First-principles data

1. NbZrCoSi2 in C2/m, #12: r2SCAN density of states within about 0.2 eV of the Fermi energy 0.461 states/eV per atom
2. Ge2TeSe6 in C2/m, #12, (010)-plane biaxial strain: +0.8%: rev-vdW-DF2 density of states within about 0.2 eV of the Fermi energy 0.230 states/eV per atom, energy difference ΔE with respect to the unstrained lattice 0.539 meV/atom, average in-plane stress (tensile positive) 0.501 GPa
3. HfIrIn5 in P4/mmm: r2SCAN density of states within about 0.2 eV of the Fermi energy 0.409 states/eV per atom, arithmetic mean of the Voigt and Reuss shear moduli 31.98 GPa, VRH Young's modulus 86.54 GPa, C11 155.8 GPa, C12 57.93 GPa, C13 78.22 GPa
4. NiAgCu6 in Pmm2, +2% biaxial strain in the (010) plane: r2SCAN+SOC density of states within about 0.2 eV of the Fermi energy 0.377 states/eV per atom
5. MoFeIr2 in Pmmm, #47, in the CrFeIr2 lattice: r2SCAN density of states within about 0.2 eV of the Fermi energy 0.613 states/eV per atom, average Fermi velocity 4.812 10⁵ m/s, near-E_F spin polarization -31.52 %, arithmetic mean of the Voigt and Reuss shear moduli 172.9 GPa, VRH Young's modulus 445.5 GPa, highest spin moment of any atom 2.966 Bohr magnetons
6. Zr2WSi2 in P4/mbm, #127, (001)-plane biaxial strain: +2.4%: HSE06 density of states within about 0.2 eV of the Fermi energy 0.215 states/eV per atom
7. Mo4Cu3 in Fmmm, #69, +1.2% uniaxial strain parallel to [001]: HSE06 density of states within about 0.2 eV of the Fermi energy 0.572 states/eV per atom
8. CdGaPTe in R3m, #160: optB88-vdW density of states within about 0.2 eV of the Fermi energy 0.086 states/eV per atom
9. Pd3Sn in P63/mmc, #194, in the Ni3Sn lattice: PBEsol density of states within about 0.2 eV of the Fermi energy 0.260 states/eV per atom
10. NiAuAl4 in P3m1: MS-B86bl (remark: doubtful) density of states within about 0.2 eV of the Fermi energy 0.358 states/eV per atom
11. RhNiCuAl2 in P3m1, #156, at a pressure of 3 GPa: TM density of states within about 0.2 eV of the Fermi energy 0.478 states/eV per atom
12. CdI2-type HfTe2: rev-vdW-DF2 density of states within about 0.2 eV of the Fermi energy 0.291 states/eV per atom, average Fermi velocity 4.603 10⁵ m/s, arithmetic mean of the Voigt and Reuss shear moduli 21.96 GPa, VRH Young's modulus 52.48 GPa, C11 76.59 GPa, C12 14.35 GPa
13. In4GaP4Bi in R3m, #160, (0001)-plane biaxial strain: -2%: SCAN+rVV10 density of states within about 0.2 eV of the Fermi energy 0.151 states/eV per atom
14. Ta4V in I4/m, #87: PBEsol density of states within about 0.2 eV of the Fermi energy 1.464 states/eV per atom
15. CaAuGa6 in P4/mmm, +3% biaxial strain in the (001) plane: r2SCAN (remark: doubtful: the k-mesh, or the interpolation on it, may be too coarse) density of states within about 0.2 eV of the Fermi energy 0.300 states/eV per atom
16. Gd4BiSbN4 in P4/mmm, #123, in the Gd4BiSbO4 lattice: PBEsol density of states within about 0.2 eV of the Fermi energy 0.539 states/eV per atom, near-E_F spin polarization 51.04 %, arithmetic mean of the Voigt and Reuss shear moduli 19.68 GPa, VRH Young's modulus 52.61 GPa, C11 88.92 GPa, C12 52.92 GPa